| Formula | Symmetry | Case | Functional | Remark | Result | experiment |
|---|---|---|---|---|---|---|
| TaVO$_5$ | P2$_1$/m, monoclinic | (0 1 0) slab, 5.6 Å film | HSE06 | - | calculated band gap 3.50 eV | - |
| GeSb$_2$SeTe$_3$ | R3m, rhombohedral | - | rVV10 | doubtful: the gap is so narrow that the bands may be inverted | hole conductivity effective mass (directional harmonic mean) 0.275 m_e | - |
| hcp Ru | P63/mmc | (11-20) surface, 6.8 Å film | PBEsol | - | density of electronic states g(E) within roughly 0.2 eV on either side of the Fermi level 1.472 states/eV per atom | - |
| ordered Cd$_{0.5}$Mg$_{0.5}$S | P3m1, trigonal | neutral vacant S site (next to 3 Cd and 1 Mg), 36-atom cell, from the pure elements | PBE+D3(BJ) | doubtful: it includes the strain energy of another functional's geometry | defect formation enthalpy ΔH$_f$ 3.13 eV | - |
| FeCoPtNi$_9$ | P3m1, trigonal | - | PW91 | - | density of electronic states g(E) within roughly 0.4 eV on either side of the Fermi level 1.254 states/eV per atom; spin polarization near E$_F$ -62.73 %; largest local magnetic moment (spin contribution) 2.956 μB | - |
| GaTe | - | free-standing 2D crystal | PW91 | - | ionization potential 5.26 eV | - |
| YScAlN$_3$ | P3m1, trigonal | (11$\bar{2}$0) slab, 9.5 Å film | PBEsol | - | CBM depth below vacuum 2.30 eV | - |
| NiCu$_2$Al | P3m1, trigonal | (11$\bar{2}$0) slab, 8.0 Å film | PBE | - | density of electronic states g(E) within roughly 0.2 eV on either side of the Fermi level 0.571 states/eV per atom | - |
| CuSnO$_2$ | P4mm, tetragonal | free-standing 2D crystal, 4 layers | PBE+D3(BJ) | - | average nearest-neighbor distance 2.027 Å; thickness between the outermost atoms 14.46 Å; avg. interlayer spacing 4.305 Å | - |
| ThNi | Pnma, orthorhombic | (1 0 0) slab, 20.8 Å film | PBEsol | - | E$_{surf}$ 1.66 J/m² | - |
| ScNbSiGe | Pmc2$_1$, orthorhombic | (0 1 0) slab, 10.4 Å film | PBEsol | - | vacuum work function 4.16 eV | - |
| ordered In$_{0.5}$Ga$_{0.5}$N | P3m1, trigonal | (11$\bar{2}$0) slab, 10.1 Å film | HSE06@PBE | - | CBM depth below vacuum 4.44 eV | - |
| TiSi | Pnma, orthorhombic | Zn at the Si position, under +2.4% of biaxial strain in the (100) plane, 25% Zn | RPBE | - | density of electronic states g(E) within roughly 0.4 eV on either side of the Fermi level 0.669 states/eV per atom | - |
| Bi2Al4O9 | Pbam | Cd substituting for Bi, 1 in 4 | r2SCAN | - | total spin moment per cell 1 μB; largest local magnetic moment (spin contribution) 0.171 μB | - |
| Si3As3N | P63/m | - | PET-MAD-S 1.6 (machine-learned potential) | without LO-TO splitting | ω$_{max}$(Γ) 834 cm-1 | - |
| CdGa$_2$GeN$_4$ | I$\bar{4}$, tetragonal | neutral Ge-on-Cd antisite, 32-atom cell | PBE+D3(BJ) | doubtful | total spin moment per cell 0.222 μB; largest local magnetic moment (spin contribution) 0.088 μB | - |
| ordered In$_{0.5}$Ga$_{0.5}$Sb | P3m1, trigonal | - | PBEsol | - | a 4.455 Å; lattice parameter c 7.352 Å | - |
| Li$_2$SiO$_3$ | Cmc2$_1$, orthorhombic | (1 1 0) slab, 9.3 Å film | HSE06@PBE | - | CBM depth below vacuum 1.20 eV | - |
| Bi$_2$O$_2$Se | I4/mmm, tetragonal | (1 0 1) slab, 7.4 Å film | r2SCAN+D4 | - | CBM depth below vacuum 2.78 eV | - |
| Bi$_3$SbSeTe$_5$ | Pm, monoclinic | free-standing 2D crystal, 2 layers | PBE+D3 | - | calculated minimum direct band gap 0.476 eV | - |
| zinc-blende AlAs | - | (1 1 0) slab, 6.1 Å film | HSE06@PBE | - | CBM depth below vacuum 4.82 eV | AlAs (F-43m): electron affinity = 3.5 eV (300 K) |
| CuO | P42/mmc | - | RPBE | - | formation enthalpy -0.46 eV atom⁻¹ | CuO (C2/c): formation enthalpy = -156 kJ/mol (298 K) |
| ordered Sn$_{0.1}$Si$_{0.4}$Ge$_{0.5}$ | Cm, monoclinic | As at the Ge position (site 5 of 5), 1 in 15 | GFN1-xTB (tight binding) | - | calculated largest eigenvalue gap in the neighborhood of the Fermi level 0.377 eV; calculated HOMO-LUMO energy gap ΔE$_{HL}$ 0.000 eV | - |
| InAl4P3As2 | R3m | neutral Al-on-P antisite (next to 3 Al and 1 In), 40-atom cell | revTPSS | doubtful | calculated largest eigenvalue gap in the neighborhood of the Fermi level 0.308 eV | - |